| formula | case | theory | remark | result |
|---|---|---|---|---|
| amorphous In-Ga-Zn oxide (In:Ga:Zn = 1:3:6) | Ga atom (bonded to 5 O at 1.88 to 2.10 Å), defect-free, quenched sample 2 | DFT-r2SCAN | such values missed their lab check; a learned potential made the glass; the sign means little, as η is near 1 | ⁷¹Ga QCC (C_Q) -19.3 MHz; η_Q 0.91 |
| otherwise clean silicon (001) surface with 2×1 periodicity and a single germanium atom immediately below the reaction site | reaction H* + H* → H2(g) (recombinative desorption) at neighbouring atoms of two dimers in one row (Si-H and Si-H), A = 2.36 nm² per surface cell | transition-state theory on rev-vdW-DF2//r2SCAN+rVV10 | r2SCAN+rVV10 missed its lab check on barriers; a bare dimer is flat rather than buckled in some state | log10 of the rate constant in s⁻¹ at 400 °C -0.5; log10 of the rate constant in s⁻¹ at 600 °C 2.9; log10 of the rate constant in s⁻¹ at 800 °C 5.0; log10 of the rate constant in s⁻¹ at 1000 °C 6.5 |